Calculations on a (100) slab of Ca-Au-Zn compound CaAuZn₃ (I4mm, No. 107) (6.1-Å-thick slab) with r2SCAN (remark: doubtful) yield an electronic density of states near the Fermi level (within about 0.2 eV) of 0.429 states/eV per atom.